Calculated properties

Al₃Os₂ (I4/mmm), O at a vacancy of Os near Os on Al's site, replacing one 4e Al atom / RPBE (remark: not checked against measurements) / formation energy relative to that of off-center O on Al's site, at the 4e Al site -0.82 eV
α-cristobalite SiO2(101) with 4.9 single silanols per nm², gain peak (mostly the O-H stretch of weakly hydrogen-bonded OH bonded to Si; the 2nd highest in wavenumber of 3 such) in the infrared difference spectrum (after less before, reacting groups only, field normal to the surface, 20 cm-1 line width) of the step Hf-O-H* + ZrCl4 → Hf-O-ZrCl3* + HCl (earlier: HfCl4 binds at O-H and loses Cl as HCl, then H2O replaces the grafted group's Cl with OH, releasing HCl (three times)), 1.6 nm² cell / r2SCAN+rVV10 (remark: such values missed their lab check in r2SCAN+rVV10; the product may have lower forms) / harmonic vibrational frequency 3695 cm-1
dissociation of adsorbed H₂ into 2 adsorbed H on Mo(321) precovered with 1.8 ethylbenzene per nm², 1.67 nm² cell, PhEt: ethylbenzene / r2SCAN+rVV10//rev-vdW-DF2 (remark: the same calculation in rev-vdW-DF2 missed its lab check on clean surfaces' barriers; the clean surface's cell may differ in width) / difference in gas-referenced transition-state energy between the covered and clean surfaces (covered − clean) 0.14 eV
the reaction Zr(CH3)2* + H* → Zr(CH3)* + CH4* on Al-terminated D023-ZrAl3(110) / optB88-vdW//rev-vdW-DF2 (remark: the same calculation in rev-vdW-DF2 missed its lab check; the saddle is only one stage's, and another may be higher; DFT didn't follow the whole path) / activation barrier from reactants adsorbed at infinite separation 0.90 eV
surface reaction HF(ads) → F(ads) + H(ads) on Al/Ru-terminated RuAl(110) / rev-vdW-DF2 (remark: not checked against measurements) / surface reaction energy ΔE, each adsorbate in its own cell -1.26 eV
reaction Hf(NH2)CpCl* → HfCp(NH)Cl* + H* on Hf/N-terminated HfN(100) / r2SCAN+rVV10//rev-vdW-DF2 (remark: the same calculation in rev-vdW-DF2 missed its lab check; the barrier may be too low, as DFT didn't follow the whole path) / forward activation barrier from the adsorbed reactant 0.97 eV
clean monoclinic HfO₂(001) surface, surface Hf atom (bonded to 5 O, and to O of the adsorbate; 0.8 Å below the adsorbate-free surface's top heavy atom) beside adsorbed atomic O, coverage 0.95 per nm² / PBEsol ΔSCF on r2SCAN+rVV10 geometries (remark: its lab check passed, but had no case like this; the surface is metastable, as it has a lower form; less sure for a transition metal in a compound) / ΔBE(Hf 4f7/2) vs. the substrate peak 0.13 eV
rearranged form of amorphous Al2O3 with OH, then modified (OH replaced by Br: 0.9 per nm²), recoil ejection of Br from the surface, kick along the outward normal to the Br atom, which has 1 Br-Al bond to the surface and lies 0.55 Å below the highest atom, 1.11 nm² cell at 0 K, one trajectory after a recoil of 6.992 eV / r2SCAN molecular dynamics (remark: the fragment may still share charge with the slab where its flight was stopped; a learned potential made the glass) / perpendicular kinetic energy E⊥ of Br at 113.8 fs 2.33 eV / perpendicular kinetic energy E⊥ of Br at 134.8 fs 2.08 eV
fivefold site of ScF₃(100), reaction Sc(CF3COO)3* → Sc vacancy + Sc(CF3COO)3(g) at a top Sc atom (originally bonded to 5 F), 1.62 nm² cell / r2SCAN+rVV10 (remark: not checked against measurements; a state may be metastable; includes a rearrangement of the surface; the vacancy's form may be peculiar to r2SCAN+rVV10) / etch product desorption energy 6.12 eV
N at the Σ9 (114)[1-10] symmetric tilt grain boundary in fcc Ir, interstitial, 3.19 solute atoms per nm² / LAK + Landauer transport (remark: the same calculation in r2SCAN missed its lab check on pure metals' clean boundaries; a lower structure may exist; may not be converged) / RA_doped − RA_clean 0.071 fΩ m² / resistance–area product (RA) 0.641 fΩ m² / mean electron reflection probability 56.4 % / G/A (Landauer) 0.8809 ×10¹⁵ S/m²
oxidation of SiF₃-H at its Si-H bond by NH₃-containing aqueous H₂O₂, 3 further explicit waters, etchant at 1 mol/L, its parts already together, multistep oxidation / PBE0-D3(BJ)/SMD//B3LYP-D4 (remark: this method missed its lab check) / activation free energy at 25 °C (largest rise from the reactants or any earlier minimum, on or off the pathway) 74.0 kJ mol⁻¹ / lg(k/s⁻¹) per bond from Eyring theory at 25 °C and c(preassociated etchant) = 1 mol/L -0.2
wurtzite AlN with Mg on 12.5% of the cation sites and Hf on 12.5% of the cation sites, with the dopants confined to every second basal plane, stress-free, Al36Mg6Hf6N48 cell, uniform polarization reversal through the layered hexagonal structure / r²SCAN (remark: the same calculation in r2SCAN+rVV10 missed its lab check; real films switch at far lower fields) / intrinsic coercive field from the maximum slope of the switching path, forward 23.7 MV/cm / intrinsic switching field from the maximum slope of the energy path, backward 23.2 MV/cm
Al₃YN₄ (Cm), palladium substitutional on yttrium, an ordered alloy, with the pure elements as reservoirs / HSE (remark: a hybrid suits this metal reservoir poorly; not checked against measurements) / formation energy with the Fermi level at midgap 5.46 eV / defect charge state q (EF at midgap) -1 e / formation energy (charge +3, Fermi level at VBM) 3.37 eV / formation energy (charge +1, Fermi level at VBM) 4.34 eV / formation energy (charge 0, Fermi level at VBM) 5.51 eV / formation energy (charge -1, Fermi level at VBM) 7.33 eV
surface reaction CH₃C(CH₂)O_ads → CH₃C(CH)O_ads + H_ads on single-crystal Pt(111) / r2SCAN+rVV10//rev-vdW-DF2 (remark: the same calculation in rev-vdW-DF2 missed its lab check) / forward activation barrier from the adsorbed reactant 0.51 eV
splitting of chemisorbed CH₂CC into adsorbed CHCC and a hydrogen adatom on Al-terminated NiAl(100) / harmonic transition-state theory on rev-vdW-DF2 (remark: this method missed its lab check on barriers) / log10 of the forward rate constant in s⁻¹ at 200 °C -0.2 / log10 of the forward rate constant in s⁻¹ at 300 °C 2.3 / log10 of the forward rate constant in s⁻¹ at 400 °C 4.0 / log10(k_rev/s⁻¹) at 300 °C, per site at unit coverages 0.4
amorphous In-Ga-Zn oxide (In:Ga:Zn = 2:1:2), In atom (bonded to 5 O; 3.98 Å from the defect) at an O vacancy holding two H (charge 0; as two H on metals; the missing O was bonded to 1 In, 1 Ga and 1 Zn; nearest metals Ga at 1.7 Å, Zn at 2.1 Å, In at 2.2 Å, Zn at 3.4 Å and Ga at 3.5 Å) / r²SCAN (remark: not checked against measurements; a learned potential made the glass; with the core hole its sign may differ) / initial-state In 1s core-level binding energy shift relative to the In average in the defect-free film 0.01 eV / initial-state contribution to the In 1s binding energy shift, referenced to the same atom with no defect present 0.04 eV
Si₃Ge:Be (P-4m2, [Be] = 7.5×10²⁰ cm⁻³, 2.08% of Si sites), ordered alloy, periodic array of neutral dopants, site beside 2 Si and 2 Ge, at the undoped r2SCAN lattice, site symmetry mm2, no spin-orbit coupling / HSE06 on r2SCAN geometries (remark: not checked against measurements; another form is close in energy, and other methods may prefer it) / ΔEV on doping (host-core aligned) 0.245 eV / VBM spectral weight 95 % / proportion of the VBM wavefunction residing on Be 3.3 % / EC(doped) − EC(undoped) with the host cores aligned 0.099 eV / CBM spectral weight 99 % / Be character at the bottom of the conduction band 0.8 %
amorphous InGaZnO4 with 6.9 OH per nm², band of the Al-Cl stretch of Cl bonded to Al (one mode per cell) at the reacting site after the step O-AlCl2* + H2O → O-AlCl(OH)* + HCl (earlier: AlCl3 monomer binds at O-H and loses Cl as HCl), 1.2 nm² cell / rev-vdW-DF2 (remark: one small patch, and a learned potential made the glass; the product may have lower forms) / mean length of the bonds involved in the stretch 2.122 Å
conversion of adsorbed H₂ and Cl into adsorbed HCl and H on Si-terminated HfSi(210) (axes b < c < a) / harmonic transition-state theory on optB88-vdW//rev-vdW-DF2 (remark: the same calculation in rev-vdW-DF2 missed its lab check on barriers; freeing the products takes more than this barrier; a reactant or product has no intact minimum) / log10(kf/s⁻¹) at 200 °C, per site at unit coverages -3.6 / log10(kf/s⁻¹) at 300 °C, per site at unit coverages -0.7 / log10(kf/s⁻¹) at 400 °C, per site at unit coverages 1.3
HfZrO4 (Pc), C on O's site next to Si on Hf's site, polar orthorhombic phase, Hf and Zr in alternate (001) planes, charge +2, on the O site with 2 Hf at 2.12 to 2.24 Å and 2 Zr at 2.15 to 2.26 Å, atom: Si with 4 O at 1.69 to 1.90 Å and 1 C at 1.87 Å, part of the defect / r²SCAN / ground-state partial charge on silicon from Bader analysis 3.08 e
clean Ru(0001), band of the C-H stretch of CH3 bonded to Si (the higher in wavenumber of 2 such; one mode per cell) at the reacting site after the step SiMe3* → SiMe2* + Me* (earlier: SiMe3(NMe2) dissociates at its bond to NMe2), 1.0 nm² cell / r2SCAN+rVV10 (remark: not checked against measurements; the product may have lower forms) / IR intensity per cell with the field normal to the surface 5.2 km/mol
La_Ta in a-TaB₂, mean over sites / r²SCAN (remark: not checked against measurements; a learned potential made the glass; some hops differ from the host atom's; only 2 sites gave a value; sites were chosen for an easy hop of the host's atom) / impurity–vacancy binding energy with a neighboring V_Ta (positive values mean attraction) 0.68 eV
amorphous-phase In₂O₃, O atom (bonded to 4 In; 2.76 Å from the defect) at an O vacancy holding one H (charge +1; as H on metal; the missing O was bonded to 4 In; nearest metals In at 2.0 Å, In at 2.3 Å, In at 2.4 Å, In at 2.8 Å and In at 4.0 Å) / r²SCAN (remark: not checked against measurements; a learned potential made the glass; without the cell's charged background, about 0.2 eV higher per unit of positive charge; with the core hole its sign may differ) / initial-state O 1s core-level binding energy shift relative to the O average in the defect-free film 0.79 eV / initial-state contribution to the O 1s binding energy shift, referenced to the same atom with no defect present 0.33 eV
the aqueous cleavage of the Si-O bond of Si(OH)3-OGe(OH)3 (a cluster model of SiGe's oxide) by H2F3⁻, 3 further explicit waters, etchant at 1 mol/L, associative path / ωB97M-V/SMD//B3LYP-D4 (remark: this method missed its lab check) / relative Gibbs energy of the pre-reactive complex (25 °C, separated reactants as zero) -1.2 kJ mol⁻¹ / first transition-state free energy referenced to the reactants at infinite separation (silicon–fluorine bond formation, 25 °C) 37.6 kJ mol⁻¹ / ΔG of the first intermediate (adduct) vs. separated reactants at 25 °C 19.2 kJ mol⁻¹ / second-intermediate free energy referenced to the free reactants (adduct, 25 °C) 14.3 kJ mol⁻¹ / ΔG of the product complex vs. separated reactants (25 °C) -11.0 kJ mol⁻¹